Computed values

HSE run on brookite titanium(IV) oxide (#61), Ti interstitial (Tiᵢ) finished: (+3/+4) transition level above the valence band = 3.34 eV, (+3/+4) transition level below the conduction band = 0.53 eV, (+2/+3) triple donor level below the conduction band = 0.24 eV
r²SCAN run on (0 1 1) Co₅Al₆ surface (#71), terminated by Al over Co and Al finished: change in distance of the outermost Al atoms from the slab midplane on relaxation = -0.11 angstrom